We ran PBEsol on CaMgIn (001) [Pnma] (8.7 Å film) and found that its surface energy σ is 0.8 J m⁻².
We ran vdW-DF-cx on ScTiSi (001) [P4/nmm] (14.3 Å film) and found that its surface energy σ is 1.3 J m⁻².
When YCoSn (100) [Pnma] (10.8 Å film) is calculated with r²SCAN, the surface energy σ is 1.5 J m⁻².
When PbCdSn2Te4 (010) [C2/m] (11.1 Å film) is calculated with PBEsol, the surface energy σ is 0.4 J m⁻².